Simulation summary

When the 119Sn Mössbauer spectrum of CaSnS3 (P21/c) is calculated with r2SCAN+rVV10, the Sn IS vs. CaSnO3 or SnO2 is 1.33 mm/s, the ΔE_Q(Sn) is 0.80 mm/s, the V_zz(Sn) is -8.55 ×10²¹ V/m² and the asymmetry parameter of the electric field gradient at Sn is 0.88.
We ran r2SCAN meta-GGA on the 119Sn Mössbauer effect in Nb3Ru4Sn (Pmma, No. 51) and found that its Sn IS vs. CaSnO3 or SnO2 is 1.26 mm/s, its ΔE_Q(Sn) is 0.26 mm/s, its V_zz(Sn) is -2.79 ×10²¹ V/m² and its asymmetry parameter of the electric field gradient at Sn is 0.85.
We ran r2SCAN meta-GGA on the 119Sn Mössbauer effect in CrPt6Sn (P4/mmm, No. 123) and found that its Sn IS vs. CaSnO3 or SnO2 is 1.34 mm/s, its ΔE_Q(Sn) is -0.07 mm/s, its V_zz(Sn) is 0.88 ×10²¹ V/m² and its asymmetry parameter of the electric field gradient at Sn is 0.00.
When the 119Sn Mössbauer effect in La3Rh4Sn2 (C2/m, No. 12) is calculated with r2SCAN meta-GGA, the Sn IS vs. CaSnO3 or SnO2 is 1.66 mm/s, the ΔE_Q(Sn) is -1.04 mm/s, the V_zz(Sn) is 12.5 ×10²¹ V/m² and the asymmetry parameter of the electric field gradient at Sn is 0.22.
We ran r2SCAN meta-GGA on the 119Sn Mössbauer effect in Ca2Rh5Sn4 (Fmmm, No. 69) and found that its Sn IS vs. CaSnO3 or SnO2 is 1.75 mm/s, its ΔE_Q(Sn) is 1.71 mm/s, its V_zz(Sn) is -19.4 ×10²¹ V/m² and its asymmetry parameter of the electric field gradient at Sn is 0.63.
When the 119Sn Mössbauer effect in YNi4Sn (Cmmm, No. 65) is calculated with r2SCAN meta-GGA, the Sn IS vs. CaSnO3 or SnO2 is 1.49 mm/s, the ΔE_Q(Sn) is 0.68 mm/s, the V_zz(Sn) is -8.18 ×10²¹ V/m² and the asymmetry parameter of the electric field gradient at Sn is 0.16.
When the 119Sn Mössbauer spectrum of Ga5Sn4 (I4/mmm) is calculated with r2SCAN meta-GGA, the Sn IS vs. CaSnO3 or SnO2 is 2.79 mm/s, the ΔE_Q(Sn) is 0.25 mm/s, the V_zz(Sn) is -2.88 ×10²¹ V/m² and the asymmetry parameter of the electric field gradient at Sn is 0.47.
We ran r2SCAN meta-GGA on the 119Sn Mössbauer effect in Ca4RuSn (C2/c, No. 15) and found that its Sn IS vs. CaSnO3 or SnO2 is 1.87 mm/s, its ΔE_Q(Sn) is -0.69 mm/s, its V_zz(Sn) is 8.18 ×10²¹ V/m² and its asymmetry parameter of the electric field gradient at Sn is 0.38.
We ran r2SCAN+rVV10 on the 119Sn Mössbauer effect in NaBaAgSnSe4 (I-4, No. 82) and found that its Sn IS vs. CaSnO3 or SnO2 is 1.56 mm/s, its ΔE_Q(Sn) is -0.16 mm/s, its V_zz(Sn) is 1.90 ×10²¹ V/m² and its asymmetry parameter of the electric field gradient at Sn is 0.00.
We ran r2SCAN+rVV10 on the 119Sn Mössbauer effect in Sr2Sn2Bi (Cmmm, No. 65) and found that its Sn IS vs. CaSnO3 or SnO2 is 2.10 mm/s, its ΔE_Q(Sn) is 1.20 mm/s, its V_zz(Sn) is -14.4 ×10²¹ V/m² and its asymmetry parameter of the electric field gradient at Sn is 0.18.
When the 119Sn Mössbauer effect in CeNiSn (Pnma, No. 62) is calculated with r2SCAN meta-GGA, the Sn IS vs. CaSnO3 or SnO2 is 1.75 mm/s.
When the 119Sn Mössbauer spectrum of Sn2Nb2O7 (Fd-3m) is calculated with r2SCAN meta-GGA, the Sn IS vs. CaSnO3 or SnO2 is 4.23 mm/s, the ΔE_Q(Sn) is 2.01 mm/s, the V_zz(Sn) is -24.2 ×10²¹ V/m² and the asymmetry parameter of the electric field gradient at Sn is 0.00.